HSE06 with spin–orbit coupling gives electron carriers in Sr6Se5S [C2/m] a Seebeck coefficient S at T = 600 K and doping concentration 1e+18 cm⁻³ of -577 μV/K, a Seebeck coefficient S at T = 600 K and doping concentration 1e+19 cm⁻³ of -380 μV/K, a Seebeck coefficient S at T = 600 K and doping concentration 1e+20 cm⁻³ of -191 μV/K and a Seebeck coefficient S at T = 600 K and doping concentration 1e+21 cm⁻³ of -53 μV/K.